Formula; Theory; Energy from the start [eV]
Si: the Si(001) surface with 3 N and 2 O added, structure 5f9b7d; PBEsol; 0.41